[r²SCAN-D4//ωB97X-D3(BJ)] the reactant complex of the gas-phase protolysis Ti(NH2)CpCl2 + NH3 → Ti(NH2)2CpCl + HCl, singlet (remark: not checked against measurements): enthalpy at 298 K relative to the separated reactants = -18.9 kJ/mol
[r²SCAN-D4//ωB97X-D3(BJ)] product complex of the gas-phase protolysis Rh(C2H4)2(acac) + N2H4 → Rh(NH2NH)(C2H4)2 + Hacac, singlet; Hacac: acetylacetone (enol), acac: acetylacetonate (remark: not checked against measurements): enthalpy at 298 K relative to the separated reactants = 44.9 kJ/mol
[PW6B95-D3(BJ)//ωB97X-D3(BJ)] complex of In(CH3)2Cl with Sn(CH3)Cl3 formed when In(CH3)3 and SnCl4 exchange ligands in the gas phase, singlet (remark: not checked against measurements): enthalpy at 298 K relative to the separated reactants = -145.7 kJ/mol
[r²SCAN-D4//ωB97X-D3(BJ)] the reactant complex of the gas-phase abstraction Nb(CH3)3Cl2 + O → Nb(CH2)(CH3)2Cl2 + OH, triplet (remark: not checked against measurements): enthalpy at 298 K relative to the separated reactants = -333.4 kJ/mol
[r²SCAN-D4//ωB97X-D3(BJ)] gas-phase TiCl4 + GeH2 → Ti(GeH2Cl)Cl3 insertion intermediate, singlet, with both the old and the new bonds, off the path (remark: not checked against measurements): enthalpy at 298 K relative to the separated reactants = -102.7 kJ/mol
[PBE0-D3(BJ)//ωB97X-D3(BJ)] product complex of the gas-phase protolysis Ru(EtCp)(dmpd) + HI → Ru(dmpd)I + EtCpH, singlet; EtCpH: 1-ethylcyclopentadiene, dmpd: 2,4-dimethylpentadienyl (remark: not checked against measurements): enthalpy at 298 K relative to the separated reactants = -27.2 kJ/mol
[r²SCAN-D4//ωB97X-D3(BJ)] the reactant complex of the gas-phase abstraction Pt(MeCp)(CH3)3 + CF3 → Pt(cyclo[C(CH2)CHCHCHCH])(CH3)3 + CHF3, doublet (remark: not checked against measurements): enthalpy at 298 K relative to the separated reactants = -3.9 kJ/mol
[PW6B95-D3(BJ)//ωB97X-D3(BJ)] product complex of the gas-phase protolysis Ni(Me-amd)2 + HI → Ni(Me-amd)I + HMe-amd, singlet; HMe-amd: N,N'-dimethylacetamidine, Me-amd: N,N'-dimethylacetamidinate (remark: not checked against measurements): enthalpy at 298 K relative to the separated reactants = -157.1 kJ/mol
[PW6B95-D3(BJ)//ωB97X-D3(BJ)] reactant-side complex (gas-phase oxidative addition, Ru(CH2CHCH2)2 + N2H4 → Ru(CH2CHCH2)2(NH2)2), singlet (remark: not checked against measurements): enthalpy at 298 K relative to the separated reactants = -98.0 kJ/mol
[ωB97M-V//ωB97X-D3(BJ)] intermediate of the gas-phase protolysis Pt(MeCp)(CH3)3 + HBr → Pt(MeCp)(CH3)2Br + CH4, singlet, whose only reacting bonds are the old Pt-C and the new H-C (remark: not checked against measurements): enthalpy at 298 K relative to the separated reactants = 83.0 kJ/mol
[PBE0-D3(BJ)//ωB97X-D3(BJ)] the reactant complex of the gas-phase ligand exchange TaI5 + SiH(CH3)3 → TaHI4 + SiI(CH3)3, singlet (remark: not checked against measurements): enthalpy at 298 K relative to the separated reactants = -57.2 kJ/mol
[PBE0-D3(BJ)//ωB97X-D3(BJ)] intermediate of the gas-phase reaction Ru(EtCp)(dmpd) + Si(NH2)4 → Ru(dmpd)(NH2) + Si(NH2)3(cyclo[C(CH2CH3)CHCHCHCH]), singlet, with both the old and the new bonds; second reactant: a molecular model of an amino group; surface modeled: silicon nitride; dmpd: 2,4-dimethylpentadienyl (remark: not checked against measurements): enthalpy at 298 K relative to the separated reactants = 153.5 kJ/mol
[ωB97M-V//ωB97X-D3(BJ)] reactant-side complex (gas-phase oxidative addition, Pt(CH3)2(CO) + H2O → PtH(CH3)2(OH)(CO)), singlet (remark: not checked against measurements): enthalpy at 298 K relative to the separated reactants = -64.0 kJ/mol
[PW6B95-D3(BJ)//ωB97X-D3(BJ)] reactant complex (RC) of WOF4 + (CH3)2NNH2 → WO(CH3N(CH3)NH)F3 + HF, a gas-phase protolysis, singlet (remark: not checked against measurements): enthalpy at 298 K relative to the separated reactants = -104.0 kJ/mol
[ωB97M-V//ωB97X-D3(BJ)] product-side complex of the gas-phase protolysis Nb(N(CH3)2)5 + HCOOH = Nb(N(CH3)2)4(HCOO) + HN(CH3)2, singlet (remark: not checked against measurements): enthalpy at 298 K relative to the separated reactants = -135.0 kJ/mol
[r²SCAN-D4//ωB97X-D3(BJ)] reactant complex of the gas-phase abstraction Cu(dmap)2 + OH → Cu(CH3N(CH3)CHCH(CH3)O)(dmap) + H2O, singlet; dmap: 1-dimethylamino-2-propoxide (remark: not checked against measurements): enthalpy at 298 K relative to the separated reactants = -130.5 kJ/mol
[ωB97M-V//ωB97X-D3(BJ)] an intermediate of the gas-phase reaction RuCp2 + Si(NH2)(OSiH3)3 → Ru(NH2)Cp + Si(OSiH3)3(cyclo[CHCHCHCHCH]), singlet, with both the old and the new bonds; second reactant: a molecular model of an amino group on oxide; surface modeled: silicon oxynitride (remark: not checked against measurements): enthalpy at 298 K relative to the separated reactants = 172.7 kJ/mol
[PBE0-D3(BJ)//ωB97X-D3(BJ)] entrance-channel complex of the gas-phase MoHCl3 + AlH3 → MoH2Cl2 + AlH2Cl exchange reaction, triplet (remark: not checked against measurements): enthalpy at 298 K relative to the separated reactants = -101.9 kJ/mol
[r²SCAN-D4//ωB97X-D3(BJ)] reactant complex of the gas-phase ligand exchange Cu(iPr-amd) + SiH2I2 → CuI + SiH2IN(C(CH3)(NCH(CH3)2))(CH(CH3)2), singlet; iPr-amd: N,N'-diisopropylacetamidinate (remark: not checked against measurements): enthalpy at 298 K relative to the separated reactants = -143.2 kJ/mol
[PBE0-D3(BJ)//ωB97X-D3(BJ)] the product complex of the gas-phase protolysis WH(O)2Cl + H2 → WH2(O)2 + HCl, singlet (remark: not checked against measurements): enthalpy at 298 K relative to the separated reactants = 109.7 kJ/mol
[ωB97M-V//ωB97X-D3(BJ)] intermediate of the gas-phase oxidative addition TaHCp2 + N2H4 → TaH(NH2)2Cp2, triplet, with both the old and the new bonds (remark: not checked against measurements; strong spin-orbit coupling is left out): enthalpy at 298 K relative to the separated reactants = 74.1 kJ/mol
[ωB97M-V//ωB97X-D3(BJ)] reactant complex of the gas-phase ligand exchange Co(tmeda)Cl2 + Al(CH3)3 → Co(tmeda)(CH3)Cl + Al(CH3)2Cl, quartet; tmeda: tetramethylethylenediamine (remark: not checked against measurements): enthalpy at 298 K relative to the separated reactants = -73.4 kJ/mol
[r²SCAN-D4//ωB97X-D3(BJ)] product complex (PC) for W(CH3O)2F4 + CH3OH → W(CH3O)3F3 + HF (protolysis, gas phase), singlet (remark: not checked against measurements): enthalpy at 298 K relative to the separated reactants = -23.0 kJ/mol
[PW6B95-D3(BJ)//ωB97X-D3(BJ)] ligand-transfer intermediate in the gas-phase reaction AlH(C2H5)2 + BH3 → AlH2(C2H5) + BH2CH2CH3, singlet, with both the old and the new bonds (remark: not checked against measurements): enthalpy at 298 K relative to the separated reactants = -155.3 kJ/mol
[PW6B95-D3(BJ)//ωB97X-D3(BJ)] complex of HfH2(CH3O)2 with AlH2(CH3O) formed when HfH(CH3O)3 and AlH3 exchange ligands in the gas phase, singlet (remark: not checked against measurements): enthalpy at 298 K relative to the separated reactants = -146.0 kJ/mol
[PW6B95-D3(BJ)//ωB97X-D3(BJ)] complex of WO(C2H5)F3 with Al(C2H5)2F formed when WOF4 and Al(C2H5)3 exchange ligands in the gas phase, singlet (remark: not checked against measurements): enthalpy at 298 K relative to the separated reactants = -185.4 kJ/mol
[r²SCAN-D4//ωB97X-D3(BJ)] reactant complex of the gas-phase ligand exchange NiH(tmeda)Cl + AlH3 → NiH2(tmeda) + AlH2Cl, triplet; tmeda: tetramethylethylenediamine (remark: not checked against measurements; a ground state's spin is unsure): enthalpy at 298 K relative to the separated reactants = -166.5 kJ/mol
[ωB97M-V//ωB97X-D3(BJ)] reactant-side complex (gas-phase protolysis, Hf(NH2)2I2 + NH3 → Hf(NH2)3I + HI), singlet (remark: not checked against measurements): enthalpy at 298 K relative to the separated reactants = -87.2 kJ/mol
[PBE0-D3(BJ)//ωB97X-D3(BJ)] reactant complex of the gas-phase reaction Hf(MeCp)2(CH3)2 + Si(OH)(CH3)(OSiH3)2 → Hf(OSi(CH3)(OSiH3)2)(MeCp)2(CH3) + CH4, singlet; second reactant: a molecular model of a silanol beside a methyl; surface modeled: a low-k organosilicate (remark: not checked against measurements): enthalpy at 298 K relative to the separated reactants = -29.1 kJ/mol
[ωB97M-V//ωB97X-D3(BJ)] product adduct of WCl4 and SiCl(OSiH3)3 resulting from the gas-phase reaction between WCl5 and Si(OSiH3)3, triplet; second reactant: a molecular model of an E′ centre, which is a threefold Si with an unpaired electron; surface modeled: silica (remark: not checked against measurements; strong spin-orbit coupling is left out): enthalpy at 298 K relative to the separated reactants = -304.7 kJ/mol
[ωB97M-V//ωB97X-D3(BJ)] reactant complex of the gas-phase abstraction Rh(MeCp)(chd) + O → Rh(cyclo[CH2CHCHCHCHCH])(MeCp) + OH, triplet; chd: 1,3-cyclohexadiene (remark: not checked against measurements): enthalpy at 298 K relative to the separated reactants = -170.3 kJ/mol
[ωB97M-V//ωB97X-D3(BJ)] post-reaction complex of the gas-phase ligand exchange Co(acac)2 + SiH2I2 → Co(acac)I + SiH2IOC(CH3)(CHC(CH3)(O)), quartet; acac: acetylacetonate (remark: not checked against measurements): enthalpy at 298 K relative to the separated reactants = -92.4 kJ/mol